DFT results

Calculations on RbTlCoO$_{3}$ (P$\bar{1}$) with r2SCAN+U yield a sizes of spin moments (with spin-orbit coupling, Co) of 2.43 μB. Calculations on K2Cr2SnO6 (C2/m) with r2SCAN+U yield a sizes of spin moments (with spin-orbit coupling, Cr) of 2.48 μB. With r2SCAN+U, we obtain for FeSb$_{3}$(PO$_{4}$)$_{4}$ (Pm) a sizes of spin moments (with spin-orbit coupling, Fe) of 3.91 μB. Calculations on Cs$_{3}$WF$_{7}$ (P4/mbm) with r2SCAN+U yield a sizes of spin moments (with spin-orbit coupling, W) of 0.89 μB and a net spin moment (with spin-orbit coupling) of 1.94 μB per formula unit. Calculations on Hf$_{3}$MnRu$_{2}$ (P4/mmm) with DFT-r2SCAN yield a sizes of spin moments (with spin-orbit coupling, Mn) of 2.75 μB. Calculations on Ta3MnAl2C (Fd-3m) with DFT-r2SCAN yield a sizes of spin moments (with spin-orbit coupling, Mn) of 2.76 μB and a net spin moment (with spin-orbit coupling) of 2.24 μB per formula unit. With r2SCAN+U, we obtain for NiP2TeO9 (Pnma) a sizes of spin moments (with spin-orbit coupling, Ni) of 1.72 μB. With DFT-r2SCAN, we obtain for Mg$_{4}$TiAu$_{5}$ (Pmmm) a sizes of spin moments (with spin-orbit coupling, Ti) of 0.82 μB. With r2SCAN+U, we obtain for KCaNpCl6 (P-31c) a sizes of spin moments (with spin-orbit coupling, Np) of 3.58 μB and a net spin moment (with spin-orbit coupling) of 3.88 μB per formula unit. Calculations on La$_{2}$NiPt$_{6}$B (R$\bar{3}$m) with DFT-r2SCAN yield a sizes of spin moments (with spin-orbit coupling, Ni) of 0.88 μB. With DFT-r2SCAN, we obtain for FeCuSb$_{6}$ (C2/m) a sizes of spin moments (with spin-orbit coupling, Fe) of 0.63 μB and a net spin moment (with spin-orbit coupling) of 0.49 μB per formula unit. With r2SCAN+rVV10, we obtain for BaEuI$_{4}$ (C2/c) a sizes of spin moments (with spin-orbit coupling, Eu) of 6.90 μB and a net spin moment (with spin-orbit coupling) of 6.98 μB per formula unit. With r2SCAN+rVV10, we obtain for MnPt3Se8 (R-3m) a sizes of spin moments (with spin-orbit coupling, Mn) of 3.28 μB. With r2SCAN+rVV10, we obtain for K$_{2}$MnHfSe$_{4}$ (P2/m) a sizes of spin moments (with spin-orbit coupling, Mn) of 4.42 μB. Calculations on hexagonal UFe₃B₂ (P6/mmm) with DFT-r2SCAN yield a sizes of spin moments (with spin-orbit coupling, U) of 1.80 μB, a sizes of spin moments (with spin-orbit coupling, Fe) of 1.28 μB and a net spin moment (with spin-orbit coupling) of 1.37 μB per formula unit. Calculations on NaLi$_{2}$PuBi$_{2}$ (P$\bar{3}$m1) with r2SCAN+rVV10 yield a sizes of spin moments (with spin-orbit coupling, Pu) of 4.98 μB. With r2SCAN+U+rVV10, we obtain for VI$_{2}$Br (C2/m) a sizes of spin moments (with spin-orbit coupling, V) of 1.95 μB and a net spin moment (with spin-orbit coupling) of 2.01 μB per formula unit. With r2SCAN+rVV10, we obtain for Rb3CeAc2Te6 (C2/m) a sizes of spin moments (with spin-orbit coupling, Ce) of 1.04 μB and a net spin moment (with spin-orbit coupling) of 0.99 μB per formula unit. Calculations on V5FeIr4 (P4/mmm) with DFT-r2SCAN yield a sizes of spin moments (with spin-orbit coupling, Fe) of 2.01 μB. Calculations on Fr$_{2}$MnI$_{5}$ (I4mm) with r2SCAN+U+rVV10 yield a sizes of spin moments (with spin-orbit coupling, Mn) of 4.28 μB and a net spin moment (with spin-orbit coupling) of 4.05 μB per formula unit. With DFT-r2SCAN, we obtain for Cr$_{3}$RhIr$_{2}$ (Imma) a sizes of spin moments (with spin-orbit coupling, Cr) of 2.72 μB. Calculations on Cr$_{2}$Te$_{4}$O$_{11}$ (P2$_{1}$/c) with r2SCAN+U yield a sizes of spin moments (with spin-orbit coupling, Cr) of 2.40 μB. Calculations on NaMnPaN$_{3}$ (C2/m) with DFT-r2SCAN yield a sizes of spin moments (with spin-orbit coupling, Mn) of 2.86 μB. Calculations on RbTlFeCl4 (P-1) with r2SCAN+U+rVV10 yield a sizes of spin moments (with spin-orbit coupling, Fe) of 3.46 μB.